First-principles data

Crystal  Symmetry  System  Theory  Remark  Result
oxygen-deficient Sc-doped rutile TiO$_{2}$ (2 Ti-site Sc and 1 O vacancy in 8 f.u.)  -  lowest arrangement found, (110) film at +2% biaxial strain, space group Imm2, the ideal rutile cell's axes a ≤ b, single domain at 0 K and fixed strain  LDA  the same calculation in r2SCAN+rVV10 missed its lab check; functionals disagree on whether it's polar; for one orientation of the dopants; undoped rutile TiO2 comes out much too soft  mean static permittivity 85.5; static permittivity normal to the film 25.0; static permittivity along a 100; static permittivity along b 100; static permittivity along c 55.7
alpha-Al$_{2}$O$_{3}$  R$\bar{3}$c  $\mathrm{C_{O}}$-$\mathrm{H_{i}}$ complex, charge -1  r2SCAN  such values missed their lab check  initial-state O 1s binding-energy shift from the perfect crystal (one atom 2.9 Å from the defect's centre) -0.68 eV; initial-state O 1s binding-energy shift from the perfect crystal (one atom 3.0 Å from the defect's centre) -0.74 eV
gas-phase reaction BiH3 + H2O → BiH2(OH) + H2  -  -  PBE0-D3(BJ)  -  magnitude of the transition state's imaginary frequency 1354 cm-1; O-H distance in the transition state (breaking bond) 1.178 Å; Bi-H distance in the transition state (breaking bond) 2.258 Å; H-H distance in the transition state (forming bond) 1.063 Å; Bi-O distance in the transition state (forming bond) 2.278 Å
amorphous SiO$_{2}$ surface with an OH density of 4.1 nm⁻²  -  reaction O-H* + MoCp2H2 → O-MoH(C5H5)2* + H2 (MoCp2H2 = bis(cyclopentadienyl)dihydridomolybdenum), 1.45 nm² cell, gas at 10 Pa  transition-state theory on HSE06-D3(BJ)//r2SCAN+rVV10  r2SCAN+rVV10 missed its lab check on sticking probabilities; a higher saddle may lie on the way; one patch of a glass that a learned potential made; the adsorbed and transition states count from slightly different forms of the surface; the reference surface relaxed to a lower form; the slab has a lower form; the surface rearranged as it relaxed  log10 of the net rate per site in s⁻¹, ignoring competing reactions (150 °C) -5.5; log10 of the net rate per site in s⁻¹, ignoring competing reactions (250 °C) -3.2; log10 of the net rate per site in s⁻¹, ignoring competing reactions (350 °C) -2.7; log10 of the net rate per site in s⁻¹, ignoring competing reactions (450 °C) -2.3
electron-attachment-induced cleavage of vapor-phase SOF$_{2}$ into neutral SF$_{2}$ and the atomic oxygen anion  -  -  r2SCAN-D4//ωB97X-D3(BJ)  not checked against measurements  thermochemical threshold energy at 0 K 4.28 eV
Sb substituting for one Mo atom 0.7 Å beneath the stepped Mo(321) surface  -  -  r2SCAN+rVV10 on rescaled rev-vdW-DF2 geometries  the same calculation in rev-vdW-DF2 missed its lab check on pure metals  substitution energy (Sb taken from gaseous SbH3 minus 3/2 H2, Mo returned to solid Mo) -3.15 eV; segregation energy (from the like site 4.0 Å deep, negative if this site is favored) -2.55 eV
interstitial O$_{2}$ in amorphous InGaZnO_x (In:Ga:Zn = 5:1:6)  -  at a site beside a void where it rests at charge 0 as a triplet O2 molecule, with O bonded to Zn at 2.27 Å, and O bonded to no metal  HSE06  a learned potential made the glass; not checked against measurements, and a related check on crystals missed; one site in one model  effective correlation energy U 0.30 eV
bare TiN(100)  -  reaction RuO4 → RuO3* + O* at a full inhibitor layer of CF3COOH (bound by CF3COOH → C2O2F3* + ½ H2; 5.6 per nm²), 1.78 nm² cell, gas at 10 Pa  transition-state theory on rev-vdW-DF2//r2SCAN+rVV10  not checked against measurements; from a constrained structure, not a true saddle; other bonds change too; the inhibitors move aside, over an unknown barrier; the top may be a constrained point on the way into the layer; with estimated vibrations  log10 of the reverse rate constant in s⁻¹ (250 °C) -0.5
near-interface trivalent silicon (two N back bonds, one O back bond), Si$_{2}$N$_{2}$O on Si(001)  -  3.4 Å into the amorphous Si2N2O from interface 2, total charge 0, reaction: Si-H + HF → Si-F + H2  HSE06  one path at one site in one model; not checked against measurements  reverse barrier 2.25 eV
bixbyite In2O3  Ia-3  Mo on In's site, charge +3, on the In site with 6 O at 2.13 to 2.23 Å  r2SCAN  such values missed their lab check  initial-state O 1s binding-energy shift from the perfect crystal (mean over 4 atoms 1.9 Å from the defect's centre) 2.25 eV; initial-state O 1s binding-energy shift from the perfect crystal (mean over 2 atoms 2.2 Å from the defect's centre) 1.38 eV; initial-state O 1s binding-energy shift from the perfect crystal (mean over 2 atoms 3.8 Å from the defect's centre) 1.10 eV
Mo + Ag system (two neutral atoms in free space)  -  lowest electronic state found, head-on collision, by centre-of-mass energy  scalar-relativistic CCSD(T)  not checked against measurements; less sure, as one determinant describes the pair poorly  distance of closest approach (at 3 eV) 1.930 Å; distance of closest approach (at 10 eV) 1.701 Å; distance of closest approach (at 3000 eV) 0.4914 Å
gaseous Hf(NH2)2(NMe2)  -  name: diamido(dimethylamido)hafnium  ωB97M-V without VV10//ωB97X-D3(BJ)  -  dipole moment 0.20 D
fcc Rh(111) / 1 atomic plane of hcp Ti(0001) / fcc Rh(111) junction  -  listed from the bottom up, matched at 16:13:16 surface cells, strained by up to 1%, each crystal's close-packed rows turned from the last one's by 14° then 14°, the two leads twinned  PBEsol  the same calculation in r2SCAN missed its lab check; an idealized interface  work of adhesion (between the Ti and the upper Rh) 5.91 J/m²
SiHOC(CH$_{3}$)(CHC(CH$_{3}$)(O)) on the (111) surface of rhodium  -  -  optB88-vdW//rev-vdW-DF2  the same calculation in rev-vdW-DF2 missed its lab check  formation energy (against CH4(g), H2O(g), SiH4(g) and H2(g)) 1.92 eV
gaseous BCl2(OtBu)⁻  -  doublet, anion of: (tert-butoxy)dichloroborane  ωB97X-D3(BJ)  the ion is at best metastable  Hirshfeld charge on the B atom -0.04 e; Hirshfeld charge on each Cl atom -0.31 e; Hirshfeld charge on the tert-butoxo ligand -0.34 e; Hirshfeld spin population on the B atom 0.61; lowest Hirshfeld spin population on one Cl atom 0.10; highest Hirshfeld spin population on one Cl atom 0.11
the reaction CH3NH* → CH3* + NH* on Co/Si-terminated CoSi(100)  -  -  harmonic transition-state theory on r2SCAN+rVV10//rev-vdW-DF2  the same calculation in rev-vdW-DF2 missed its lab check on barriers; the slab's lower magnetic state isn't used  log10 of the forward rate constant in s⁻¹ (200 °C) -6.3; log10 of the forward rate constant in s⁻¹ (300 °C) -2.9; log10 of the forward rate constant in s⁻¹ (400 °C) -0.4; log10 of the backward rate constant in s⁻¹ (300 °C, per site at unit coverages) -2.8
gaseous Mo(C2H4)(CO)3⁻  -  doublet, anion of: tricarbonyl(ethylene)molybdenum  ωB97X-D3(BJ)  -  shortest Mo-C distance (center to ligand) 1.902 Å; longest Mo-C distance (center to ligand) 2.275 Å; smallest C-Mo-C angle 87 degrees; largest C-Mo-C angle 94 degrees; smallest C-Mo-C2H4 angle 102 degrees; largest C-Mo-C2H4 angle 156 degrees
beta-Ga$_{2}$O$_{3}$  -  $\mathrm{Sb_{Ga}}$ center, charge +2, on the Ga site with 6 O at 1.94 to 2.07 Å, atom: O with 2 Ga at 1.89 to 2.03 Å and 1 Sb at 1.97 Å, 2.0 Å from the defect  HSE06 ΔSCF on r2SCAN geometries  such values missed their lab check  core-level O 1s binding-energy shift (relative to the same site in the perfect crystal) 1.62 eV; core-level O 1s binding-energy shift (relative to the mean over O's sites in the perfect crystal) 1.39 eV
interstitial oxygen in a monoclinic HfO$_{2}$(010) stack between TiN(001) electrodes, enriched by 7.5 O per nm²  -  in the electrode's outer plane at interface 1, 9.4×10¹³ per cm²  LAK  one site in one model; the defect moves or rebonds away from this site; includes a wider rearrangement of the stack; not checked against measurements  formation energy at the electrode's Fermi level (against O2 molecules) -2.25 eV
gold diffusion along the Σ5 (210)[001] symmetric tilt grain boundary in fcc copper  -  -  r2SCAN  this method missed its lab check  energy of the substitutional Au above the most stable state of Au there 0.00 eV; energy of the pair of substitutional Au and a vacancy on Cu sites above the most stable state of Au there 0.29 eV; energy of the Au interstitial or interstitialcy above the most stable state of Au there 0.31 eV
Ir thermal ALD on Ir(211) with Ir(CH$_{2}$CHCH$_{2}$)(CO)$_{3}$ as the precursor and HCOOH as the co-reactant  -  doses: 10 Pa for 2 s then 100 Pa for 10 s, with 5 s purges  a mean-field microkinetic model on r2SCAN+rVV10//rev-vdW-DF2 (worse than guessing on published processes)  this model missed its lab check; every site acts as a step edge in the model; the precursor already loosens a ligand as it lands; the model has no sink for the precursor's carbon, so any that stays limits growth; unlimited, CVD-like growth from an endless supply of gas, with solid C favoured  net Ir growth per cycle (300 °C) 220 atoms/nm²; net Ir growth per cycle (400 °C) 390 atoms/nm²
the gas-phase dissociation WClBr3 → WClBr2 + Br  -  -  r2SCAN-D4//ωB97X-D3(BJ)  not checked against measurements  bond dissociation energy at 0 K 3.47 eV
free-standing (110) slab of tetragonal (P42/nmc) HfO$_{2}$ with 4 cation layers  -  indexed on a 3.6 × 3.6 × 5.2 Å cell, with 2 × (O replaced by 2 F) on each face per 26 Å² cell  r2SCAN+rVV10  not checked against measurements; the film left that phase as it relaxed, and what it became depends on the search  excess stress per face along the cell's 5.04 Å edge (positive if tensile) -4.28 N/m; excess stress per face perpendicular to the cell's 5.04 Å edge (positive if tensile) -5.72 N/m; magnitude of the shear excess stress per face along the cell's 5.04 Å edge 0.00 N/m
Cl occupying an Al site at the coincidence-site-lattice Σ9 (221)[1-10] symmetric tilt boundary in CsCl-type NiAl  -  one Al atom replaced by solute per 0.74 nm² of GB, 0.2 Å from the boundary plane  r2SCAN  not checked against measurements  segregation energy from a substitutional site in bulk NiAl (negative if bound) -1.60 eV